Measurements on LiGaO2 (Pna21) find a band gap of 5.2 eV. When LiGaO2 (P63/mmc) is calculated with r2SCAN, the calculated band gap is 3.4 eV.

When monoclinic Na$_3$Fe$_3$TiO$_8$ (P2/m) is calculated with PBE+U, the mean atomic volume is 12 A^3/atom.

We ran r2SCAN on orthorhombic TaAl (Cmmm) and found that its DOS near E$_F$ (about ±0.2 eV) is 0.356 states/eV per atom, its average Fermi velocity is 6.114 10⁵ m/s, its Voigt–Reuss–Hill shear modulus is 63.15 GPa, its VRH Young's modulus is 168.3 GPa, its VRH Poisson's ratio is 0.333 and its polycrystalline longitudinal sound velocity is 4.915 km/s.

When BaCaTi2O6 (P4mm) (on the lattice of BaSrTi2O6) is calculated with WC, the calculated smallest direct gap is 2.264 eV.

We ran optB88-vdW on NiAs-type PtSn (P63/mmc) (remark: without LO-TO splitting) and found that its highest Γ-point phonon frequency is 171 cm⁻¹.

We ran r2SCAN on monoclinic K$_2$VOF$_5$ (C2/c) and found that its highest spin moment of any atom is 0.000 μB.

When Pd4GeSi3 (Pm) is calculated with r2SCAN, the mean atomic volume is 15 A^3/atom.

When hexagonal Ti$_3$Co$_3$GeSi$_2$ (P-62m) is calculated with LDA, the DOS near E$_F$ (about ±0.2 eV) is 0.728 states/eV per atom.